Experimentally, SiO2 (phase not stated) has a mean surface energy of 0.287 J/m². We ran MACE-MPA-0 (machine-learned potential) on the (100) facet of low cristobalite (SiO$_{2}$) (10.2-Å-thick slab) and found that its specific surface energy is 1.79 J m-2.
When the (100) facet of BaSrRuO$_{4}$ (I4mm, No. 107) (7.8-Å-thick slab) is calculated with PW91, the electronic density of states near the Fermi level (within about 0.2 eV) is 0.649 states/eV per atom.
When SnGe$_{4}$STe$_{4}$ (R3m, No. 160) is calculated with DFT-PBE, the formation energy is -0.15 eV/atom.
We ran PBE+D3(BJ) on AlAg (P4/mmm, No. 123) (remark: doubtful) and found that its enthalpy of mixing ΔH$_{mix}$ with respect to pure Fm$\bar{3}$m aluminum and Fm$\bar{3}$m silver is -6.369 meV atom⁻¹.
When a neutral missing Si atom (10-fold site) in ZrTa$_{2}$Si$_{6}$ (C222, No. 21) (cell size N$_{atoms}$ = 36) is calculated with DFT-PBE, the electronic density of states near the Fermi level (within about 0.4 eV) is 0.327 states/eV per atom.
We ran BLYP on the (010) facet of M'-type YTaO$_{4}$ (10.8-Å-thick slab) and found that its electron affinity χ is 3.10 eV.
When Mo$_{4}$SSe$_{7}$ (Cm, No. 8) is calculated with MACE-MPA-0+D3(BJ) (machine-learned potential), the mean atomic volume is 19.9 A^3/atom.
We ran DFT-PBE on the neutral B interstitial in δ-MoN (P6$_{3}$mc, No. 186) (cell size N$_{atoms}$ = 32) and found that its electronic density of states near the Fermi level (within about 0.4 eV) is 0.419 states/eV per atom.
We ran DFT-PBEsol on Sc substituting for Lu in LuYO3 (P3m1) (1 in 6) and found that its energy of substitution is 0.60 eV.
When ScAl2InO6 (R3) is calculated with DFT-PBEsol, the bulk modulus B$_{0}$ is 205 GPa.
When substitutional C on the N site (site 4 of 4) in α-Si$_{3}$N$_{4}$ (substituted fraction x = 1/16) is calculated with DFT-r2SCAN (remark: doubtful), the total spin magnetic moment of the cell is 1 Bohr magnetons.
When Au substituting for Ge in α-GeTe (R3m) (under -1.5% of biaxial strain in the (0001) plane, 1 in 16) is calculated with PET-OMAD-S (machine-learned potential), the energy of substitution is 0.31 eV.
We ran SevenNet-l3i5 (machine-learned potential) on GaAlNP (P3m1, No. 156) and found that its elastic tensor component C$_{44}$ is 44.33 GPa, its isotropic Poisson ratio (VRH) is 0.336, its longitudinal sound speed in the polycrystalline material is 6.465 km/s, its v$_{t}$ (polycrystal) is 3.212 km/s and its Debye temperature derived from elastic moduli is 433.9 K.
When the (110) facet of Cs$_{2}$NiF$_{6}$ (Fm$\bar{3}$m, No. 225) (6.2-Å-thick slab) is calculated with DFT-PBEsol, the average nearest-neighbor distance is 2.060 Å, the film thickness measured between the outermost atomic centers is 5.301 Å and the minimum interatomic distance is 1.781 Å.
We ran PET-OMat-S (machine-learned potential) on AuCu$_{2}$Sn$_{3}$ (Cm, No. 8) and found that its bulk modulus B$_{0}$ is 72 GPa.
When a neutral missing Ga atom in GaNi$_{2}$Al (Fm$\bar{3}$m, No. 225) (cell size N$_{atoms}$ = 32) is calculated with DFT-PBE, the average outward breathing displacement of the defect's nearest neighbours is -0.017 Å and the greatest distance moved by any host atom is 0.039 Å.
When HfVO$_{4}$ (I4$_{1}$md, No. 109) is calculated with DFT-r2SCAN, the electronic density of states near the Fermi level (within about 0.4 eV) is 0.263 states/eV per atom, the spin polarisation near the Fermi level is 99.94 % and the largest atomic spin magnetic moment is 1.041 Bohr magnetons.
When CsKSBr$_{3}$I$_{3}$ (R3m, No. 160) is calculated with DFT-PBEsol, the lattice parameter a is 7.634 Å and the unit-cell parameter c is 18.84 Å.
When a (10$\bar{1}$0) slab of TaMoN$_{2}$ (thickness ≈ 7 Å, P substituted for the outermost N) is calculated with PW91, the electronic density of states near the Fermi level (within about 0.2 eV) is 0.584 states/eV per atom.
When substitutional Cu on the Ni site in Zr$_{2}$Ni (I4/mcm, No. 140) (12.5% Cu doping, +1.2% biaxial strain in the (001) plane) is calculated with DFT (LDA), the lattice parameter a is 6.444 Å, the unit-cell parameter c is 5.030 Å, the average nearest-neighbor distance at the 10-coordinate dopant site is 2.704 Å and the relative change in volume per atom is 0.082 %.
Measurements on SiC (P63mc) find a formation enthalpy of -66.6 kJ/mol (4H). When 4H-SiC is calculated with SCAN (remark: doubtful: it includes the strain energy of another functional's geometry), the formation energy is -0.34 eV/atom.
When Hf$_{2}$GeSiO$_{8}$ (C2, No. 5) is calculated with HSE06@PBE, the theoretical band gap is 6.25 eV.
We ran DFT-PBE on K$_{4}$HfZrF$_{12}$ (C2, No. 5) (remark: doubtful: it includes the strain energy of another functional's geometry) and found that its formation energy is -3.41 eV/atom.
We ran DFT-PBEsol on Ca$_{2}$Mg$_{2}$HfScGe$_{4}$ (Amm2, No. 38) and found that its formation energy is -0.59 eV/atom.